Simulation summary

rev-vdW-DF2 gives monoclinic ZrTi2Se6 in No. 12 a density of states within about 0.2 eV of the Fermi level of 0.224 states/eV per atom. DFT (PBEsol) predicts that a (11-20)-oriented surface of rhombohedral Y2SiSe in No. 166 (12.1 Å thin film) has a density of states within about 0.2 eV of the Fermi level of 0.425 states/eV per atom. hybrid DFT (HSE06) predicts that a (001)-oriented surface of monoclinic PtCuAl4 in No. 12 (14.1 Å thin film) has a density of states within about 0.2 eV of the Fermi level of 0.316 states/eV per atom. DFT-LDA predicts that tetragonal ordered CoGa0.2Al0.8 in No. 123 has a density of states within about 0.2 eV of the Fermi level of 0.523 states/eV per atom. DFT-LDA gives a two-dimensional structure of monoclinic TaNi2S3 in No. 11 (1L nanosheet) a density of states within about 0.2 eV of the Fermi level of 0.764 states/eV per atom. DFT (PBEsol) gives a (101)-oriented surface of tetragonal Sc2Cu2In in No. 127 (12.3 Å thin film) a density of states within about 0.2 eV of the Fermi level of 0.818 states/eV per atom. DFT-LDA gives monoclinic BiIn2SbTe6 in No. 6 a density of states within about 0.2 eV of the Fermi level of 0.088 states/eV per atom. DFT (PBEsol) gives a (110)-oriented surface of cubic V2MoMn in No. 225 (8.3 Å thin film) a density of states within about 0.2 eV of the Fermi level of 0.955 states/eV per atom. HSE12 gives Hf5N4 in I4/m a density of states within about 0.2 eV of the Fermi level of 0.332 states/eV per atom. DFT (PBEsol) predicts that a (010)-oriented surface of orthorhombic Au4Al in No. 65 (9.7 Å thin film) has a density of states within about 0.2 eV of the Fermi level of 0.337 states/eV per atom. DFT (PBEsol) gives orthorhombic Hf2Zr3Rh3 in No. 71 a density of states within about 0.2 eV of the Fermi level of 0.920 states/eV per atom, a shear modulus (Hill average) of 41.62 GPa, a Young's modulus (Hill average) of 114.6 GPa, a Poisson's ratio (Hill average) of 0.377, a longitudinal speed of sound in a polycrystal of 4.419 km/s and a transverse speed of sound in a polycrystal of 1.967 km/s. HISS gives a (101)-oriented surface of tetragonal La5Ag4Sn in No. 123 (14.6 Å thin film) a density of states within about 0.2 eV of the Fermi level of 0.672 states/eV per atom. DFT (PBEsol) predicts that the (110) surface of VPd2Ag in P4/mmm (7.8 Å film) (remark: doubtful) has a density of states within about 0.2 eV of the Fermi level of 0.905 states/eV per atom. DFT (r2SCAN) predicts that a (001)-oriented surface of triclinic FeCo4Ni7 in No. 2 (6.0 Å thin film) has a density of states within about 0.2 eV of the Fermi level of 0.888 states/eV per atom, a spin polarisation near the Fermi level of -67.59 % and a largest spin moment on one atom of 3.095 μB. DFT (r2SCAN) gives a (11-20)-oriented surface of hexagonal Hf4InC2As in No. 187 (8.3 Å thin film) a density of states within about 0.2 eV of the Fermi level of 0.432 states/eV per atom. hybrid DFT (HSE06) predicts that a (100)-oriented surface of tetragonal Sc3Mo4 in No. 139 (7.9 Å thin film) has a density of states within about 0.2 eV of the Fermi level of 0.895 states/eV per atom.